{"formula": "bare (110) face of tungsten", "case": "reaction HfCp(OMe)3 → C8H13HfO3* + H* (by C-H scission; HfCp(OMe)3 = (cyclopentadienyl)trimethoxohafnium) at a full inhibitor layer of acetic acid (bound by AcOH → C2H3O2* + ½ H2; 7.4 per nm²), less one molecule per cell,, at a gas pressure of 10 Pa, in a 1.48 nm² simulation cell", "xc": "transition-state theory on r²SCAN+rVV10", "remark": "not checked against measurements; other bonds change too; with estimated vibrations", "log10(net TOF / s⁻¹) at 150 °C, without competing reactions": -20.2, "log10(net TOF / s⁻¹) at 250 °C, without competing reactions": -17.8, "log10(net TOF / s⁻¹) at 350 °C, without competing reactions": -16.1}
{"formula": "(0001)-oriented GaN whose top Ga sites are 75% OH-covered and otherwise H2O-covered", "case": "etch step *Ga + *OH + HCl(g) → *Ga-Cl + H2O(g) (HCl turning OH into H2O), 1.05 nm² slab cell", "xc": "r²SCAN+rVV10", "remark": "not checked against measurements; a higher saddle may lie on the way; other bonds change too; the polar slab has an unscreened field; the saddle covers only a later part of the step; the saddle covers only part of the step; the saddle may be that of another motion; the surface is metastable, as it has a lower form", "reverse reaction barrier with the products still adsorbed [eV]": 0.21}
{"formula": "amorphous Al2O3 with 7.2 OH per nm²", "case": "reaction O-H* + SiMe2(nOct)(NMe2) → O-SiMe2(nOct)* + HNMe2 (SiMe2(nOct)(NMe2) = (dimethylamino)dimethyl(octyl)silane), 2.22 nm² cell", "xc": "optB88-vdW//r²SCAN+rVV10", "remark": "not checked against measurements; one patch of a glass that a learned potential made; the slab has a lower form", "reaction energy with the products still adsorbed, referenced to the separated reactants [eV]": -1.85, "energy of the separated products relative to the separated reactants [eV]": -1.25, "ΔE, separated reactants → separated products, annealed surface [eV]": -1.47, "E_des of the gaseous product [eV]": 0.60}
{"formula": "O vacancy near the amorphous SiO2/amorphous InGaZnO4 interface (model 2)", "case": "0.4 Å into the amorphous SiO2 from interface 1, total charge +2, reaction: H in the O vacancy + H on a nearby anion → the vacancy + H2", "xc": "r2SCAN meta-GGA", "remark": "one path at one site in one model; the end is hardly a minimum; not checked against measurements", "ΔE_rxn [eV]": 1.82}
{"formula": "asymmetric 33.6° grain boundary (-2 -13 5)/(-3 -3 2) (Σ33) in fcc Cu", "xc": "PBEsol + Landauer transport", "remark": "the same calculation in r2SCAN missed its lab check", "resistance-area product [fΩ m²]": 0.205, "mean electron reflection probability for incidence from the (-2 -13 5) grain [%]": 20.0, "mean electron reflection probability for incidence from the (-3 -3 2) grain [%]": 17.7, "ballistic Landauer conductance per unit area [×10¹⁵ S/m²]": 0.9180}
{"formula": "an extra O atom in amorphous Ru37Ta37N26", "case": "in one cell, at the most stable site, with nearby atoms Ta 2.05, Ta 2.15, Ta 2.17 Å away", "xc": "r2SCAN meta-GGA", "remark": "a learned potential made the glass", "O Bader charge [e]": -1.24, "approximate partial atomic volume of oxygen [Å3]": 0.3, "maximum host-atom displacement (Ta atom) [Å]": 0.42}
{"formula": "bare Ru(0001)", "case": "reaction Hf(NMe2)4 → Hf(NMe2)3* + NMe2* (Hf(NMe2)4 = tetrakis(dimethylamido)hafnium) at a full inhibitor layer of butanoic acid (bound by nPrCOOH → C4H7O2* + ½ H2; 6.3 per nm²), less one molecule per cell,, 1.57 nm² cell", "xc": "rev-vdW-DF2//r²SCAN+rVV10", "remark": "not checked against measurements; from a constrained structure, not a true saddle", "apparent barrier (transition state vs. separated reactants) [eV]": 4.58, "ΔE‡ (from the adsorbed state) [eV]": 5.08, "change in transition-state energy on inhibition, inhibited minus uninhibited, most favourable site on each surface [eV]": 7.14}
{"formula": "uncovered Pt(111) substrate", "case": "one impact of a neutral 14.3 eV Xe atom, 45° off normal, 0 K slab, initial line of flight 0.88 and 1.29 Å from two Pt atoms of the top layer, depth z positive into the slab from the outermost host atom", "xc": "r²SCAN molecular dynamics", "remark": "one trajectory, not a mean", "distance from the projectile to the nearest atom at 88.2 fs [Å]": 1.96, "distance from the projectile to the nearest atom at 96.3 fs [Å]": 2.10, "distance from the projectile to the nearest atom at 142.2 fs [Å]": 3.02, "distance from the projectile to the nearest atom at 185.2 fs [Å]": 3.38, "distance from the projectile to the nearest atom at 206.6 fs [Å]": 3.73, "distance from the projectile to the nearest atom at 249.8 fs [Å]": 4.67}
{"formula": "CsCl-type CdSr", "case": "r²SCAN geometry", "xc": "r²SCAN + Boltzmann transport with a constant mean free path", "remark": "not checked against measurements", "transverse ordinary magnetoresistance Δρ/ρ0 (three-axis mean, B × mean free path = 100 T·nm) [%]": 1.5, "transverse ordinary magnetoresistance Δρ/ρ0 (three-axis mean, B × mean free path = 1000 T·nm) [%]": 31, "longitudinal orbital magnetoresistance Δρ/ρ at Bℓ = 100 T nm, averaged over three axes [%]": 0.39, "longitudinal orbital magnetoresistance Δρ/ρ at Bℓ = 1000 T nm, averaged over three axes [%]": 7.3}
{"formula": "diamond cubic Si", "sg": "Fd-3m", "case": "Rh on Si's site, charge +1, atom: Si with 1 Rh at 2.33 Å and 3 Si at 2.37 Å, 2.3 Å from the defect", "xc": "r²SCAN ΔSCF", "remark": "such values missed their lab check; one k-point can split like atoms by about 0.3 eV; the frozen core may make Si's shifts 10 to 20% too large", "Si 2p core-electron binding energy shift (ΔCEBE) relative to the pristine lattice [eV]": 0.36, "initial-state contribution to the Si 2p core-level shift relative to the perfect crystal [eV]": 0.49, "final-state term of the Si 2p CLS (referenced to the defect-free bulk) [eV]": -0.13}
{"formula": "monoclinic hafnium(IV) oxide", "sg": "P21/c", "case": "W at an interstitial site, charge +3, spin 1/2, about C1 symmetry, nucleus: O with 3 Hf at 2.12 to 2.40 Å and 1 W at 2.13 Å, 2.13 Å from the atom with the most spin", "xc": "r²SCAN on HSE06 geometries", "remark": "in a test radical the isotropic part was over 25% off the all-electron value", "¹⁷O Fermi contact term [MHz]": -4.33, "uniaxial hyperfine constant b of the oxygen-17 nucleus (A∥ = a + 2b) [MHz]": -4.04}
{"formula": "the reaction AlHI2* → AlI2* + H* on Mo(110)", "xc": "harmonic transition-state theory on rev-vdW-DF2", "remark": "this method missed its lab check on barriers; no saddle, as the path falls straight to the products; a reactant or product has no intact minimum; further bonds break past the saddle", "base-10 logarithm of the reactive sticking coefficient at 300 °C": 0.0}
{"formula": "silicon (001) with a three-layer germanium overlayer and a clean (2×1) surface", "case": "reaction SiHCl3(g) → SiHCl2* + Cl* (dissociative adsorption; the two halves go to the two atoms of one dimer) at whichever two nearby dimer atoms give the lowest path (bare Ge and bare Ge), in-plane supercell area 2.36 nm²", "xc": "transition-state theory on rev-vdW-DF2//r²SCAN+rVV10", "remark": "r2SCAN+rVV10 missed its lab check on barriers", "log10 of the reaction rate per free site in s⁻¹ from the gas at 1 Torr and 400 °C": -0.6, "log10 of the reaction rate per free site in s⁻¹ from the gas at 1 Torr and 600 °C": -0.2, "log10 of the reaction rate per free site in s⁻¹ from the gas at 1 Torr and 800 °C": 0.1, "log10 of the reaction rate per free site in s⁻¹ from the gas at 1 Torr and 1000 °C": 0.3, "log₁₀ of the first-order rate constant for reaction from the adsorbed state, in s⁻¹, at 400 °C": 8.2, "log₁₀ of the first-order rate constant for reaction from the adsorbed state, in s⁻¹, at 600 °C": 9.0}
{"formula": "Al(N(CH3)2)2(Me-amd)* → Al(N(CH3)2)2* + Me-amd* on the Al/Ir-terminated IrAl(110) surface", "case": "Me-amd: N,N'-dimethylacetamidinate", "xc": "optB88-vdW//rev-vdW-DF2", "remark": "the same calculation in rev-vdW-DF2 missed its lab check", "intrinsic activation energy of the surface step, from the adsorbed reactant [eV]": 0.77, "ETS relative to the gas-phase reactant [eV]": -2.25}
{"formula": "SiO2 on Si0.75Ge0.25(110) pseudomorphic to Si", "case": "Si atom (bonded to 4 Si at 2.33 to 2.35 Å; 2.9 Å into the Si0.75Ge0.25 from the interface) in a stack", "xc": "HSE06 hybrid DFT", "remark": "one small model of the interface", "ground-state IAO charge of Si [e]": -0.06}
{"formula": "β-Si3N4(0001) with mixed OH/NH termination (6.0 and 6.0 groups per nm², respectively)", "case": "full inhibitor layer of bis(dimethylamino)dimethylsilane (bound by SiMe2(NMe2)2 + H* → SiC4H12N* + C2H7N), surface cell area 1.50 nm², 2.0 molecules nm⁻²", "xc": "rev-vdW-DF2//r²SCAN+rVV10", "remark": "r2SCAN+rVV10 missed its lab check on layers' densities and losses; the slab has a lower form", "mean energy of reaction per molecule [eV]": -1.04, "reaction energy of putting back the most weakly held molecule [eV]": -1.20}
{"formula": "gas-phase dissociation Ta(NtBu)(NEtMe)3 → Ta(NtBu)(NEtMe)2 + NEtMe", "xc": "PBE0-D3(BJ)//ωB97X-D3(BJ)", "remark": "not checked against measurements", "bond dissociation energy (BDE) at 0 K [eV]": 3.88}
{"formula": "reaction of adsorbed MoCl5 with adsorbed H to produce adsorbed MoCl4 and HCl on the Mo/N-terminated (001) surface of β-Mo2N", "xc": "RPBE//rev-vdW-DF2", "remark": "only an estimate, as no saddle converged; further bonds break past the saddle", "activation energy Ea (reference: reactants adsorbed separately) [eV]": 1.91}
{"formula": "Ge(100)-(2×1) passivated with one Cl per dimer atom (two per dimer)", "case": "etch step (*Ge)2GeCl2 + HCl(g) → (*Ge)GeCl3 + *GeH (HCl breaking the Ge-Ge back bond; once the site has reacted with 1 Cl2), 1.28 nm² slab cell", "xc": "transition-state theory on rev-vdW-DF2//r²SCAN+rVV10", "remark": "r2SCAN+rVV10 missed its lab check on barriers; a lower path may exist; includes the strain of a crowded layer", "log10 of the reaction rate per free site (s⁻¹) from the gas at 1 Torr and 25 °C": -8.6, "log10 of the reaction rate per free site (s⁻¹) from the gas at 1 Torr and 250 °C": -3.5, "log10 of the reaction rate per free site (s⁻¹) from the gas at 1 Torr and 600 °C": -0.6, "log10 of the first-order rate constant in s⁻¹ for reaction of the adsorbed reactant at 25 °C": -1.7}
{"formula": "abstraction reaction Ga(C2H5)3 + OH → Ga(CH3CH)(C2H5)2 + H2O in the gas phase", "xc": "PW6B95-D3(BJ)//ωB97X-D3(BJ)", "reaction enthalpy ΔHr (298 K) [kJ mol⁻¹]": -99.6}
{"formula": "wurtzite AlN doped with 4.17% La on the cation sites", "case": "fully relaxed Al46La2N48 supercell, one special quasi-random structure", "xc": "r2SCAN meta-GGA", "remark": "the same calculation in r2SCAN+rVV10 missed its lab check", "high-frequency relative permittivity ε∞ perpendicular to c": 4.42, "ε∞,∥": 4.59}
{"formula": "first transition state in the aqueous cleavage of the Si-Si bond of Si(SiH3)2F-SiH3 (a cluster model of silicon) by HF", "case": "3 further explicit waters, etchant at 1 mol/L, associative path; at this point: Si-F forms and H transfer", "xc": "B3LYP-D4/C-PCM", "Si–Si distance to the leaving group [Å]": 2.344, "imaginary frequency magnitude [cm⁻¹]": 494, "incipient Si–F bond length [Å]": 2.320, "entering group–reaction centre–leaving group angle [°]": 78}
{"formula": "a-InGaZnO4", "case": "O atom (neighbours Ga at 1.86 Å (which has 4 O), Ga at 1.90 Å (4 O), Ga at 2.00 Å (5 O)), pristine, quenched model 4, 1 eV broadening, energies calibrated against the measured ZnO peak", "xc": "r²SCAN with half a core hole", "remark": "such values missed their lab check; a learned potential made the glass", "O K-edge absorption threshold (taken at a cross-section of 0.25 Mb) [eV]": 532.81, "O K-edge XAS intensity-weighted average energy (IWAE, 528–548 eV) [eV]": 539.31, "oxygen K-edge absorption peak energy (1st of 2 peaks) [eV]": 535.3, "E_peak (O K-edge XAS, 2nd of 2 peaks) [eV]": 537.6}
{"formula": "amorphous In-Ga-Zn oxide (In:Ga:Zn = 5:1:6)", "case": "Zn atom (bonded to 5 O at 1.95 to 2.34 Å), defect-free, quenched sample 1", "xc": "r²SCAN with semicore states", "remark": "such values missed their lab check; a learned potential made the glass", "QCC C_Q for Zn-67 [MHz]": -20.9}